At the GGA-PBEsol level, Te at the Σ9 (221)[1-10] symmetric tilt grain boundary in fcc Cu (one solute atom per 0.77 nm²) (remark: the same calculation in r2SCAN missed its lab check) shows a segregation energy from a substitutional site in bulk Cu (negative if bound) (most stable site) of -0.49 eV.